Computed values

Im-3m W(111) on P63/mmc Ti2AlN(0001) was studied in r2SCAN+rVV10, where its work per unit area to separate the interface into two free surfaces equals 4.61 J/m^2, its closest atomic contact across the interface equals 2.48 Å and its work function of W minus that of Ti2AlN equals -0.615 eV.
Within r2SCAN+rVV10, Ir(001) on TiN(110) (rock salt structure) is found to have a reversible work per unit area to separate the interface into two free surfaces of 4.24 J/m^2, a metal–substrate work of adhesion Wa (not exceeding 2σ_metal) of 4.24 J/m^2, a contact angle (CA) of 78.9 ° and an equilibrium interfacial distance d0 of 2.00 Å.
a film of dimolybdenum nitride (001) [I4_1/amd] on Ta4N5(001) [I4/m] was studied in r2SCAN+rVV10, where its work per unit area to separate the interface into two free surfaces equals 4.31 J/m^2, its closest atomic contact across the interface equals 2.09 Å and its work function of Mo2N minus that of Ta4N5 equals 0.846 eV.
R-3m Ca2AsI(0001) on Fd-3m Si(100), fit 4 was studied in r2SCAN+rVV10, where its work per unit area to separate the interface into two free surfaces equals 0.588 J/m^2, its closest atomic contact across the interface equals 2.59 Å and its interfacial dipole energy equals -0.304 eV.
Within r2SCAN+rVV10, a film of magnesium fluoride (100) [P4_2/mnm] on thallium bromide (110) [Pm-3m] is found to have a work per unit area to separate the interface into two free surfaces of 0.239 J/m^2, a closest atomic contact across the interface of 2.70 Å and an interfacial dipole energy of 0.418 eV.
Within r2SCAN+rVV10, a film of gadolinium aluminate (001) [Pnma] on silicon carbide (110) [F-43m] is found to have a work per unit area to separate the interface into two free surfaces of 3.63 J/m^2, a closest atomic contact across the interface of 1.66 Å and an interfacial dipole energy of -2.23 eV.
Within r2SCAN+rVV10, a film of niobium nitride (10-10) [P-6m2] on niobium tetratelluride (110) [P4/mcc], fit 2 is found to have a work per unit area to separate the interface into two free surfaces of 0.309 J/m^2, a closest atomic contact across the interface of 3.14 Å and a work function of NbN minus that of NbTe4 of 1.47 eV.
Within r2SCAN+rVV10, a film of nickel diantimonide (101) [Pnnm] on molybdenum phosphide (10-10) [P-6m2], fit 2 is found to have a work per unit area to separate the interface into two free surfaces of 1.40 J/m^2, a closest atomic contact across the interface of 2.35 Å and a work function of NiSb2 minus that of MoP of -0.685 eV.
Within r2SCAN+rVV10, a film of molybdenum(100) [Im-3m] on calcium oxide (100) [Fm-3m] (remark: this method failed a lab check: work of separation) is found to have a work per unit area to separate the interface into two free surfaces of 1.28 J/m^2.
I-42d ZnSnAs2(100) on I-4 Cu2ZnGeTe4(100) was studied in r2SCAN+rVV10, where its work per unit area to separate the interface into two free surfaces equals 1.53 J/m^2, its closest atomic contact across the interface equals 2.35 Å and its interfacial dipole energy equals -0.0263 eV.
I41/amd Sn(101) on Pm-3n Mo3Ge(111) was studied in r2SCAN+rVV10, where its work per unit area to separate the interface into two free surfaces equals 3.14 J/m^2, its closest atomic contact across the interface equals 2.75 Å and its work function of Sn minus that of Mo3Ge equals 0.144 eV.
Within r2SCAN+rVV10, P4/nmm LaOBr(001) on P-3m1 BaMg2Sb2(0001) is found to have a work per unit area to separate the interface into two free surfaces of 0.322 J/m^2, a closest atomic contact across the interface of 2.80 Å and an interfacial dipole energy of -0.488 eV.
a film of neodymium oxytelluride (103) [I4/mmm] on CdZnTe2(100) [P-4m2] [zincblende (110)], fit 2 was studied in r2SCAN+rVV10, where its work per unit area to separate the interface into two free surfaces equals 0.447 J/m^2, its closest atomic contact across the interface equals 2.31 Å and its interfacial dipole energy equals -0.924 eV.
Within r2SCAN+rVV10, Pbam PbZrO3(001) on Fm-3m PbS(100) is found to have a work per unit area to separate the interface into two free surfaces of 1.28 J/m^2, a closest atomic contact across the interface of 2.59 Å and an interfacial dipole energy of -0.415 eV.
Within r2SCAN+rVV10, a film of silicon diselenide (010) [Ibam] on silver aluminum selenide (101) [I-42d] is found to have a work per unit area to separate the interface into two free surfaces of 0.317 J/m^2, a closest atomic contact across the interface of 2.78 Å and an interfacial dipole energy of -0.562 eV.
a film of LuMg(100) [Pm-3m] on barium oxide (100) [Fm-3m] was studied in r2SCAN+rVV10 (remark: this method failed a lab check: work of separation), where its work per unit area to separate the interface into two free surfaces equals 1.36 J/m^2.
Within r2SCAN+rVV10, a film of strontium titanate (100) [Pm-3m] on neodymium oxide (0001) [P-3m1] is found to have a work per unit area to separate the interface into two free surfaces of 1.37 J/m^2, a closest atomic contact across the interface of 1.93 Å and an interfacial dipole energy of 0.152 eV.
the Ti-terminated lead titanate (100) (tetragonal perovskite structure)/nickel(111) interface was studied in r2SCAN+rVV10 (remark: this method failed a lab check: a work of adhesion's change between two substrates), where its reversible work per unit area to separate the interface into two free surfaces equals 1.71 J/m^2, its metal–substrate work of adhesion Wa (not exceeding 2σ_metal) equals 1.71 J/m^2 and its contact angle (CA) equals 108 °.
Within r2SCAN+rVV10, a film of zirconium silicon sulfide (001) [P4/nmm] on niobium-germanium(100) [Pm-3n] is found to have a work per unit area to separate the interface into two free surfaces of 2.06 J/m^2, a closest atomic contact across the interface of 2.62 Å and a work function of ZrSiS minus that of Nb3Ge of 0.825 eV.
a film of BaNb7O9(001) [P4/mmm] on copper(111) [Fm-3m], fit 4 was studied in r2SCAN+rVV10, where its work per unit area to separate the interface into two free surfaces equals 1.39 J/m^2, its closest atomic contact across the interface equals 2.54 Å and its work function of BaNb7O9 minus that of Cu equals -2.17 eV.
a film of PaAs2(001) [P4/nmm] on TiAlN2(001) [P4/mmm] [rock salt (100)] was studied in r2SCAN+rVV10, where its work per unit area to separate the interface into two free surfaces equals 1.88 J/m^2, its closest atomic contact across the interface equals 2.54 Å and its work function of PaAs2 minus that of TiAlN2 equals 3.05 eV.
Fd-3m NdPt2(110) on P-6m2 WC(11-20), fit 2 was studied in r2SCAN+rVV10, where its work per unit area to separate the interface into two free surfaces equals 3.78 J/m^2, its closest atomic contact across the interface equals 2.01 Å and its work function of NdPt2 minus that of WC equals -1.10 eV.
a film of barium titanate (010) [Amm2] on hafnium oxide (110) [Pca2_1] was studied in r2SCAN+rVV10, where its work per unit area to separate the interface into two free surfaces equals 1.90 J/m^2, its closest atomic contact across the interface equals 1.83 Å and its interfacial dipole energy equals -0.0824 eV.
Within r2SCAN+rVV10, a film of thorium monoselenide (100) [Fm-3m] on FeCo(110) [Pm-3m] is found to have a work per unit area to separate the interface into two free surfaces of 2.35 J/m^2, a closest atomic contact across the interface of 2.54 Å and a work function of ThSe minus that of FeCo of -2.24 eV.
R-3m CuRhO2(01-12) on I-4 ZnIn2Te4(100) was studied in r2SCAN+rVV10, where its work per unit area to separate the interface into two free surfaces equals 0.633 J/m^2, its closest atomic contact across the interface equals 2.28 Å and its interfacial dipole energy equals -0.397 eV.
Within r2SCAN+rVV10, a film of BaMg2As2(10-11) [P-3m1] on SrBi2O4(100) [C2/m] is found to have a work per unit area to separate the interface into two free surfaces of 0.477 J/m^2, a closest atomic contact across the interface of 2.12 Å and an interfacial dipole energy of 0.782 eV.
a film of silver(111) [Fm-3m] on SrMg(111) [Pm-3m] was studied in r2SCAN+rVV10, where its work per unit area to separate the interface into two free surfaces equals 1.68 J/m^2, its closest atomic contact across the interface equals 2.72 Å and its work function of Ag minus that of SrMg equals 1.44 eV.
Within r2SCAN+rVV10, a film of gallium nitride (0001)A [P6_3mc] on boron nitride (0001) [P6_3/mmc] is found to have a work per unit area to separate the interface into two free surfaces of 0.597 J/m^2, a closest atomic contact across the interface of 1.58 Å and an interfacial dipole energy of -0.465 eV.
a film of lithium niobite (0001) [P6_3/mmc] on gallium oxide (0001) [R-3c] was studied in r2SCAN+rVV10, where its work per unit area to separate the interface into two free surfaces equals 2.12 J/m^2, its closest atomic contact across the interface equals 1.96 Å and its interfacial dipole energy equals -2.89 eV.
Within r2SCAN+rVV10, a film of cesium dichloroiodide (01-12) [R-3m] on zinc tin phosphide (101) [I-42d] is found to have a work per unit area to separate the interface into two free surfaces of 0.566 J/m^2, a closest atomic contact across the interface of 2.11 Å and an interfacial dipole energy of -0.375 eV.
Within r2SCAN+rVV10, a film of lanthanum oxide (0001) [P-3m1] on SrIn2P2(0001) [P6_3/mmc] is found to have a work per unit area to separate the interface into two free surfaces of 0.497 J/m^2, a closest atomic contact across the interface of 2.17 Å and an interfacial dipole energy of -2.35 eV.
Within r2SCAN+rVV10, a film of zirconium(10-10) [P6_3/mmc] on tantalum carbide (100) [Fm-3m] is found to have a work per unit area to separate the interface into two free surfaces of 3.63 J/m^2, a closest atomic contact across the interface of 2.22 Å and a work function of Zr minus that of TaC of 0.247 eV.